DFT results

- dried amorphous SiO2, with strained, exposed Si and 1.4 free OH per nm², reaction O-H* + Ge2H6 → O-GeH2(GeH3)* + H2, 1.45 nm² cell, gas at 10 Pa: transition-state theory on ωB97M-V//r2SCAN+rVV10 (remark: r2SCAN+rVV10 missed its lab check on sticking probabilities; one patch of a glass that a learned potential made; the slab has a lower form; with estimated vibrations) log10 of the net rate per site in s⁻¹, ignoring competing reactions (150 °C) -19.6, log10 of the net rate per site in s⁻¹, ignoring competing reactions (250 °C) -16.0, log10 of the net rate per site in s⁻¹, ignoring competing reactions (350 °C) -13.5, log10 of the net rate per site in s⁻¹, ignoring competing reactions (450 °C) -11.7